interstitial H in amorphous Ga-Zn-O with an Ga/Zn atomic ratio of 2/1 by DD-PBE0 (remark: a learned potential made the glass; not checked against measurements; in r2SCAN it would probably ionise first at some sites) → standard deviation of the easiest single hop's barrier height over sites, for H hopping from metal to metal in charge state -1 0.30 eV
oxygen vacancy in amorphous mixed Ga–Zn oxide, metal ratio Ga:Zn = 5:1 by HISS (remark: a learned potential made the glass; not checked against measurements; only 4 of 32 sites gave a value; in r2SCAN it would probably ionise first at some sites) → standard deviation over sites of the lowest single-hop barrier (charge 0, the O about it rearrange, while its electrons stay on the same two metals) 0.60 eV
interstitial H in amorphous Ga-Zn oxide (Ga:Zn = 1:1) by HSE06 (relaxed in HSE06) (remark: a learned potential made the glass; not checked against measurements; in r2SCAN it would probably ionise first at some sites; a larger cell would probably lower r2SCAN's barrier at some sites) → std. dev. over sites of the lowest single-hop barrier, H from metal to hydroxyl, charge -1 0.38 eV
interstitial H in amorphous In-Ga-Zn oxide (In:Ga:Zn = 1:4:1) by DD-PBE0 (remark: a learned potential made the glass; not checked against measurements; in r2SCAN it would probably ionise first at some sites; a larger cell would probably lower r2SCAN's barrier at some sites) → std. dev. over sites of the lowest single-hop barrier, H from metal to hydroxyl, charge -1 0.44 eV